Calculated properties

According to MS-PBEl, TiMo2Ru3 (P4/mmm) has an average volume per atom of 14.5 Å3/atom. According to HSE06, Sr3Ga2S6 (I4/mmm) has an average volume per atom of 23.9 Å3/atom.